melilite-type Sr2ZnGe2O7, neutral oxygen monovacancy (V(O)), site 4e at 0.36 0.86 0.72, O-rich
functional: r²SCAN
defect formation enthalpy ΔHf: 3.6 eV

hexagonal Te2Se (space group P63mc), hydrogen in an interstitial position (H(i)), in the growth that favours it most
functional: r2SCAN+rVV10 with HSE06 band edges
remark: further charges may be stable
E_form at the VBM (q = +1): 0.65 eV
E_form at the VBM (q = -1): 2.21 eV

rutile (TiO2), gallium–vacancy complex (Ga(Ti)–V(O))
functional: HSE06
remark: sensitive to the host's soft mode
spin magnetic moment in the +2 charge state: 1 μB
spin magnetic moment in the +1 charge state: 0 μB
spin magnetic moment in the 0 charge state: 1 μB

(001)-oriented orthorhombic CaAu2 surface (space group Imma), top layer 2 Au, then Ca
functional: r²SCAN
work function Φ: 4.4 eV